Simulation summary

According to DFT (PBEsol), orthorhombic AlIn₄P₃As₂ [Imm2] (remark: without LO-TO splitting) has a highest Γ-point phonon frequency of 405 cm^-1. At the r2SCAN meta-GGA level, monoclinic AlCd₂AgSe₄ [Cm] shows a m_e* of 0.13 m_e. According to r2SCAN+rVV10, hexagonal SnZnSSe [P6₃mc] ((0001) biaxial strain, ε = -1%) has a calculated smallest direct gap of 1.181 eV. According to PET-OMAD-S+D3(BJ) (machine-learned potential), trigonal AlGeS₃ [P3̄1m] has a lowest optical-branch frequency at the BZ center (negative for an imaginary mode) of 104.8 cm^-1. At the MVS level, tetragonal Ru₂LuGeSi [I4mm] shows a density of states N(E) averaged over approximately E_F ± 0.2 eV of 0.501 states/eV per atom. According to rev-vdW-DF2, monoclinic NbTe₂ has a formation energy of -0.47 eV atom⁻¹. According to r2SCAN meta-GGA, KNaZn3O4 [Cm] (+2.25% biaxial strain in the (001) plane, other dimensions held) (remark: doubtful) has a hole effective mass m_h* harmonically averaged over directions of 1.305 m_e. According to MACE-MPA-0 (machine-learned potential), tetragonal FeLaSi₃ [I4mm] has a second-order elastic constant C44 of 72.84 GPa, a Poisson's ratio (Voigt–Reuss–Hill average) of 0.289, an isotropic aggregate V_P of 6.420 km s⁻¹, a S-wave velocity of the polycrystalline material of 3.497 km s⁻¹ and a θ_D^el of 451.1 K. According to SevenNet-l3i5+D3(BJ) (machine-learned potential), tetragonal ordered HgSe₀.₅Te₀.₅ [P4̄m2] has a volume of 32.4 Å^3/atom. At the HSE06+BSE level, C16H11ClO [P1] shows a lowest direct exciton binding energy of 2.038 eV and an optical gap (lowest bright exciton) of 2.357 eV. At the DFT (PBEsol) level, tetragonal Al₄Co₂CuRu [I4/mmm] shows a compression modulus of 184 GPa. At the r2SCAN+rVV10 level, CuAgC8As6 [Cm] shows a density of states N(E) averaged over approximately E_F ± 0.4 eV of 0.229 states/eV per atom.